First-principles data

| Formula | Symmetry | Theory | Calculated band gap [eV] |
|---|---|---|---|
| Ba4TiRu3O12 | R-3m | hybrid DFT (HSE06) | 1.3 |
| tetragonal F₇Pd₂Rb₃ | No. 139 | hybrid DFT (HSE06) | 3.8 |
| rhombohedral ordered Mg₀.₅Hg₀.₅S | No. 160 | GW (G0W0@r2SCAN) | 1.9 |
| monoclinic P₂RbS₇Sc | No. 5 | hybrid DFT (HSE06) | 3.1 |